First-principles data

| Formula | Case | Method | Remark | E(q) − [E(q+1) + E(q−1)]/2 (positive means charge state q is never stable) [eV] |
|---|---|---|---|---|
| amorphous InGaZnO4 of low density (5.53 g/cm³) | O vacancy (charge +1; the missing O was bonded to 2 In and 1 Ga; nearest metals In at 2.0 Å, Ga at 2.0 Å, In at 2.7 Å, Ga at 2.9 Å and Zn at 3.3 Å) | hybrid DFT (HSE06) | not checked against measurements; a learned potential made the glass | 0.59 |